ferroelectric Pca2_1 Hf₀.₅Zr₀.₅O₂(001) film sandwiched between Mo(110) electrodes under short-circuit conditions, 8 cation planes thick, ordered alloy, bcc Mo strained to fit the film, abrupt single-domain model, polarization counted from cubic fluorite, with 1/2 O removed and 1/2 F added for each outermost cation at its top interface, polarized toward the top interface by r2SCAN+rVV10 (remark: not checked against measurements; includes any change in the interface's reconstruction) => energy change from the stoichiometric interface (relative to O2 and F2 at 0 K, uncorrected) 0.10 eV per O replaced
ferroelectric Pca2_1 Hf₀.₅Zr₀.₅O₂(111) film sandwiched between Ru(0001) electrodes under short-circuit conditions, 6 cation planes thick, ordered alloy, hcp Ru strained to fit the film, abrupt single-domain model, polarization counted from cubic fluorite, with 1/2 O removed and 1/2 N added for each outermost cation at its top interface, polarized toward the top interface by RPBE on r2SCAN+rVV10 geometries (remark: not checked against measurements; includes any change in the interface's reconstruction) => energy change from the stoichiometric interface (relative to O2 and N2 at 0 K, uncorrected) 2.00 eV per O replaced